Calculated properties

Crystal, Space group, Case, Theory, Remark, Result
Ta6WC7, #12, "neutral W vacancy defect (Vac_W), periodic cell with 56 atoms", DFT-PBEsol, -, density of states within about 0.4 eV of the Fermi level 0.306 states/eV per atom
EuAuZn2Ge, #42, -, DFT-PBEsol, -, longitudinal speed of sound in a polycrystal 3.717 km/s; transverse speed of sound in a polycrystal 1.952 km/s; elastic Debye temperature 242.6 K
Cr3Co, #223, "neutral antisite Co on the Cr sublattice (Co_Cr), periodic cell with 32 atoms", SOGGA11, -, density of states within about 0.4 eV of the Fermi level 1.483 states/eV per atom; spin polarisation near the Fermi level -0.71 %; net spin moment of the cell 6.364 μB; largest spin moment on one atom 0.512 μB
Ga5Al3P2As6, Pm, "neutral Ga-on-P antisite (next to 2 Al and 2 Ga), 32-atom cell, from the pure elements", hybrid DFT (HSE06), doubtful: it includes the strain energy of another functional's geometry, formation energy 3.17 eV
Mg8Pt2Ni, #12, -, DFT-PBEsol, -, volume 18.0 Å³ per atom
Zr2RhNiCu2In2, #115, "neutral Zr vacancy defect (Vac_Zr), 32 atoms per supercell, pure elements as reference", DFT-PBEsol, -, formation energy 1.96 eV
Li2YScSe4, #10, "neutral Li vacancy defect (Vac_Li) (site 1 of 2), 32 atoms per supercell, pure elements as reference", BLYP, doubtful: it includes the strain energy of another functional's geometry, formation energy 2.78 eV
MgLa2O4, Cmce, "Ga substituting for Mg, 1 in 4", DFT (r2SCAN), -, lattice constant a 5.475 Å; lattice constant b 12.62 Å; lattice constant c 5.476 Å; mean distance from the doped site to its 4 nearest neighbours 1.897 Å; change in volume per atom -1.719 %
CaNiAgGe, #129, -, MS1, doubtful: it includes the strain energy of another functional's geometry, formation energy -0.34 eV per atom
AgInSiSe4, #82, -, hybrid DFT (HSE06), -, calculated widest gap near the Fermi level 2.282 eV; calculated gap between filled and empty levels 2.282 eV
MgLa9Sn2, #123, "neutral antisite Mg on the Sn sublattice (Mg_Sn), 24 atoms per supercell, pure elements as reference", r2SCAN+SOC, doubtful: it includes the strain energy of another functional's geometry, formation energy 2.01 eV
YCuBC (100) surface, #129, film thickness 5.3 Å, r2SCAN+rVV10, -, density of states within about 0.2 eV of the Fermi level 0.215 states/eV per atom